First-principles data

InN (10-10) surface, otherwise clean, reaction H* + H* → H2(g) (recombinative desorption) at two top atoms that face each other across a trough (In-H and N-H), cell cross-section 1.61 nm² parallel to the surface
functional: r²SCAN+rVV10
H-H distance at the transition state (a bond that the reaction forms): 0.83 Å
In-H distance at the transition state (a bond that the reaction breaks): 2.22 Å
N-H distance at the transition state (a bond that the reaction breaks): 1.73 Å
lower bound on the transition state's imaginary frequency: 286 cm-1